{"formula": "substitutional nitrogen (N_O) with additional hydrogen near the a-HfO2/a-In2O3 heterointerface", "case": "2.3 Å from interface 1 on the amorphous In2O3 side", "xc": "TASK", "remark": "one site in one model; a metastable level in HSE06; the glass itself may hold the carrier; the passivant doesn't stay bonded at the defect; its depth differs with its charge; the same calculation in HSE06 missed its lab check", "E(+1/0) − EV, with EV of amorphous In2O3 [eV]": 0.90}